We ran r²SCAN+rVV10 on C7H6N4S3 (P21) and found that its average QTAIM charge of C is 0.41 e, its average QTAIM charge of H is 0.06 e, its average QTAIM charge of N is -1.06 e and its average QTAIM charge of S is 0.35 e.
We ran r²SCAN on HfTi2Ge (Cmcm) and found that its magnitude of the Ti spin magnetic moment with spin-orbit coupling is 0.60 μB.
When Tb2Fe12P7 (Pm) is calculated with r²SCAN, the N(E$_F$) is 0.47 per eV per atom.
We ran r²SCAN+U on NiP$_2$O$_7$ (P2$_1$) and found that its number of electrons in occupied 3d states per Ni atom is 7.9, its mean energy of the filled nickel 3d states measured from the valence band edge is -3.90 eV, its number of electrons in occupied 3p states per P atom is 1.1, its mean energy of the filled phosphorus 3p states measured from the valence band edge is -5.25 eV, its number of electrons in occupied 2p states per O atom is 4.9 and its mean energy of the filled oxygen 2p states measured from the valence band edge is -2.93 eV.